Simulation summary

## ZnAuGe2 (space group Pmn21), (100) surface, 6.0 Å film
revPBE results
work function Φ: 4.26 eV